At the r2SCAN level, an O atom (bonded to 2 Ga and 1 Zn; 2.80 Å from the defect) at an O vacancy (charge +2; the missing O was bonded to 2 In and 1 Ga; nearest metals In at 2.5 Å, In at 2.6 Å, Ga at 2.6 Å, Ga at 3.2 Å and Zn at 3.2 Å) in melt-quenched amorphous InGaZnO₄ (quench rate 3 K/ps) (remark: not checked against measurements; a learned potential made the glass; without the cell's charged background, about 0.2 eV higher per unit of positive charge; with the core hole its sign may differ) shows an initial-state O 1s core-level binding energy shift relative to the O average in the defect-free film of -0.11 eV and an O 1s binding energy shift without final-state effects, relative to the same atom in the absence of the defect of 0.28 eV.